PBEsol predicts that V2MnPd8 (C2/m) (remark: doubtful) has a bulk modulus B0 of 193 GPa. r2SCAN predicts that Mo2Nb4Si3Ge (Amm2) has a bulk modulus B0 of 211 GPa. EAM (force field) gives TiMo8 (C2/m) a bulk modulus B0 of 238 GPa. MACE-MPA-0 (machine-learned potential) predicts that Mg2CdZn2Se5 (Imm2) has a bulk modulus B0 of 48 GPa. SevenNet-0 (machine-learned potential) gives MoW2Nb2Ta (Amm2) a bulk modulus B0 of 222 GPa. MACE-MPA-0 (machine-learned potential) gives Nb2S3 (C2/m) a bulk modulus B0 of 61 GPa. MACE-MPA-0 (machine-learned potential) gives InAlOs2O8 (P-1) a bulk modulus B0 of 187 GPa. MACE-MPA-0 (machine-learned potential) predicts that Al2Y4O (I4/mmm) has a bulk modulus B0 of 63 GPa. MACE-MPA-0 (machine-learned potential) gives Pd2Pt2Ni4Si3Ge (Pm) a bulk modulus B0 of 172 GPa. PBEsol predicts that HgInAu4Ag2Mg4 (P2/m) has a bulk modulus B0 of 92 GPa. PET-MAD-S 1.6+D3(BJ) (machine-learned potential) gives Cs2Tl3I5 (C2/m) a bulk modulus B0 of 12 GPa. PET-OMat-S (machine-learned potential) predicts that PdNi3FeZr (R3m) has a bulk modulus B0 of 155 GPa. r2SCAN predicts that GaAlIn2Se4 (P1) has a bulk modulus B0 of 18 GPa. vdW-DF3-opt2 gives PtNiTi2Ge2 (P-4m2) a bulk modulus B0 of 156 GPa. Stillinger-Weber (force field) gives HgCd5Te6 (P31m) a bulk modulus B0 of 43 GPa. HSE06+D3 gives Na2TeI6 (R-3) a bulk modulus B0 of 8 GPa. r2SCAN predicts that ZrRu2Si2 (I4/mmm) has a bulk modulus B0 of 202 GPa. HSE03+SOC predicts that CuBSSe (I2_12_12_1) has a bulk modulus B0 of 103 GPa. SevenNet-l3i5 (machine-learned potential) gives AuRh2La2 (P4/mbm) a bulk modulus B0 of 87 GPa. PBEsol predicts that AgMo3 (Cmmm) has a bulk modulus B0 of 223 GPa. PET-OMat-S (machine-learned potential) gives Mn3Nb2Ta (P4/mmm) a bulk modulus B0 of 216 GPa. MACE-MPA-0 (machine-learned potential) predicts that TiNa2TeO6 (R-3) has a bulk modulus B0 of 138 GPa. rVV10 gives Pt3TeS4Se (R3) a bulk modulus B0 of 52 GPa. PBEsol predicts that Mg3YCu3 (P63/m) has a bulk modulus B0 of 54 GPa. PET-MAD-S 1.6 (machine-learned potential) predicts that In4Cu4Pd4ZrHf3 (P-43m) has a bulk modulus B0 of 131 GPa. PBEsol gives Ba2CN2Br2 (C2/m) a bulk modulus B0 of 37 GPa. PET-MAD-S 1.6 (machine-learned potential) gives AgW7 (Cmmm) (remark: doubtful: the cell is unstable against strain in DFT) a bulk modulus B0 of 219 GPa. PBEsol gives Sc4RuZn (P4/mmm) a bulk modulus B0 of 79 GPa. PBEsol predicts that GaIn3PSb3 (Cm) has a bulk modulus B0 of 49 GPa. PET-OMat-S (machine-learned potential) gives PdCoSi (P4/nmm) a bulk modulus B0 of 178 GPa. MEAM (force field) predicts that Ni9W4 (R-3m) (remark: doubtful: it relaxed to a cell whose proportions differ from the given one's by over 8%) has a bulk modulus B0 of 210 GPa. PBEsol gives Y3PtZn3Si2 (P-62m) a bulk modulus B0 of 100 GPa.